Calculated properties

Compound & Case & Method & Remark & Result \\
\hline
pristine p(2×2)-reconstructed Si(100) with buckled dimers & Si atom (bonded to 3 C and Cl) of intact adsorbed SiMe3Cl, surface concentration Γ = 0.85 nm⁻² & PBEsol ΔSCF on r2SCAN+rVV10 geometries & its lab check passed, but had no case like this; at best metastable, as a reacted form is lower; less sure, as electrons probably drifted into a level that the hole pulls down & Si 2p3/2 core-level binding energy (CLBE, from the surface's pre-adsorption vacuum level, aligned to one measured peak) 106.82 eV; EB(Si 2p3/2) − EB(substrate Si 2p3/2) 2.48 eV \\
clean CoSi2(111) surface with Si–Co–Si trilayer termination & Si atom (bonded to 3 C and N) of intact adsorbed SiMe3(NMe2), surface concentration Γ = 0.91 nm⁻² & RPBE ΔSCF on r2SCAN+rVV10 geometries & its lab check passed, but had no case like this; the hole is probably overscreened in this small cell & Si 2p3/2 binding energy (referenced to the Fermi level, calibrated to one measured line) 101.23 eV; EB(Si 2p3/2) − EB(substrate Si 2p3/2) 1.74 eV \\
am-SiO2 with a surface OH concentration of 4.1 per nm² & Si atom (in a molecule with no bond to the surface; bonded to 3 C and Cl) of intact adsorbed SiMe3Cl, surface concentration Γ = 0.69 nm⁻² & r2SCAN ΔSCF on r2SCAN+rVV10 geometries & its lab check passed, but had no case like this; one small patch, and a learned potential made the glass; the surface is metastable, as it has a lower form & Si 2p3/2 core-level binding energy (CLBE, from the surface's pre-adsorption vacuum level, aligned to one measured peak) 106.77 eV; EB(Si 2p3/2) − EB(substrate Si 2p3/2) -2.09 eV; initial-state contribution to the Si 2p3/2 core-level shift relative to the substrate peak -1.71 eV; core-hole screening contribution to the Si 2p3/2 BE shift relative to the substrate signal -0.38 eV \\
amorphous Si3N4 surface with 4.3 NH2 and 4.3 NH groups per nm² & surface Si atom (bonded to 3 N, and to O of the adsorbate; 2.3 Å below the adsorbate-free surface's top heavy atom) beside reacted Mo(CO)6 (turned into C6H2MoNO6 (with NH2 from the slab, on Si)), surface concentration Γ = 0.86 nm⁻² & HSE06 ΔSCF on r2SCAN+rVV10 geometries & its lab check passed, but had no case like this; one small patch, and a learned potential made the glass; the surface is metastable, as it has a lower form; other products may be lower & Si 2p3/2 core-level binding energy (CLBE, from the surface's pre-adsorption vacuum level, aligned to one measured peak) 105.51 eV; EB(Si 2p3/2) − EB(substrate Si 2p3/2) 0.24 eV \\
clean NiSi(010) (Pnma setting, b the shortest axis) & surface Si atom (bonded to 4 Ni and Si, and to C of the adsorbate; 0.2 Å above the adsorbate-free surface's top heavy atom) beside reacted Pt(MeCp)Me3 (split into C8H13Pt (on Si) and CH3 (on Si)), surface concentration Γ = 0.89 nm⁻² & PBEsol ΔSCF on r2SCAN+rVV10 geometries & its lab check passed, but had no case like this; the thin slab distorts; the surface is metastable, as it has a lower form; other products may be lower & Si 2p3/2 binding energy (referenced to the Fermi level, calibrated to one measured line) 99.45 eV; EB(Si 2p3/2) − EB(substrate Si 2p3/2) -0.31 eV \\